First-principles data

double perovskite Ba2YSbO6 was studied in derived from HSE06 and from the Bethe-Salpeter equation (on r²SCAN's bands), where its photon energy of the lowest singlet exciton, which lies its binding energy below the least direct gap in HSE06 equals 5.27 eV.